Computed values

At the r2SCAN+rVV10 level, ZrV<sub>2</sub>S<sub>5</sub> [P2<sub>1</sub>/m] shows a volume of 19.4 Å^3/atom.
At the HSE06 level, Bi<sub>2</sub>O<sub>2</sub>Se (bismuth oxyselenide) [I4/mmm] shows a calculated E<sub>g</sub> of 1.10 eV.
At the r²SCAN level, Sr<sub>3</sub>(O<sub>3</sub>)(O<sub>2</sub>)<sub>2</sub> [C2] shows a volume of 14.5 Å^3/atom.
According to r2SCANh, BaMn<sub>2</sub>O<sub>4</sub> [I4<sub>1</sub>/a] has a calculated E<sub>g</sub> of 3.27 eV.
At the r²SCAN level, CaCoCrVSe<sub>6</sub> [C2] (remark: the magnetic order is undecided) shows a highest magnetic moment on any atom of 2.81 μ_B, a magnetization of 0.20 T and an energy of the lowest non-ferromagnetic order relative to the ferromagnetic state of 1 meV per magnetic atom.
At the r2SCAN+U level, Cu3NiO5 [C2/m] shows a mass per unit volume of 5.74 g/cm3, an E<sub>hull</sub> (compound itself excluded from the hull) of 96 meV atom⁻¹ and an electronic DOS g(E<sub>F</sub>) of 0.24 per eV per atom.
At the r²SCAN level, Cr2B [I4/mcm] shows a heat of formation of -0.22 eV/atom.
According to r²SCAN, Pt<sub>4</sub>Ge [P4/mbm] has a mass per unit volume of 18.57 g/cm3, an E<sub>hull</sub> (compound itself excluded from the hull) of 26 meV atom⁻¹, a cohesive energy of the solid of 5.55 eV/atom and an electronic DOS g(E<sub>F</sub>) of 0.74 per eV per atom.